Calculations on the N_O–In_Zn complex in wurtzite zinc monoxide (charge +1, spin 1/2, about C1 symmetry, nucleus: Zn with 3 O at 1.95 to 1.99 Å and 1 N at 1.99 Å, 1.99 Å from the atom with the most spin) with HSE06 yield a ⁶⁷Zn electric quadrupole coupling e²qQ/h of -8.41 MHz, a η of 0.80, a net unpaired spin inside the atomic Voronoi polyhedron of 0.024 electrons, a l = 0 projected spin population in the atom's PAW sphere of -0.003 electrons, a net p-electron spin within the atom's projector augmented-wave sphere of 0.004 electrons and a d-orbital spin population in the atom's PAW sphere of 0.024 electrons.